Calculated properties

* ScOsB₂ (scandium osmium boride) (#62): r²SCAN bulk modulus 241 GPa
* CsAgBr2 (P3221): r2SCAN+rVV10 bulk modulus 12 GPa
* Cs2HgTe4 (I-42d): r2SCAN+rVV10 bulk modulus 14 GPa
* HfRhSi (hafnium rhodium silicide) (#62): r²SCAN bulk modulus 204 GPa